potassium actinium uranium oxide K3AcU2O9 (P-3m1, No. 164) by HSE06 hybrid DFT => theoretical minimum vertical gap between the valence and conduction bands 3.74 eV, theoretical E_gap with SO coupling 3.02 eV, theoretical lowest direct energy gap with spin–orbit effects 3.03 eV
spinel cadmium manganite by HSE06 hybrid DFT => theoretical minimum vertical gap between the valence and conduction bands 2.98 eV
Cl3HPu (P-1, No. 2) by HSE06 hybrid DFT => theoretical minimum vertical gap between the valence and conduction bands 3.23 eV
lithium lead oxide Li6Pb2O7 (P-1, No. 2) by HSE06 hybrid DFT => theoretical minimum vertical gap between the valence and conduction bands 2.84 eV, theoretical E_gap with SO coupling 2.82 eV, theoretical lowest direct energy gap with spin–orbit effects 2.85 eV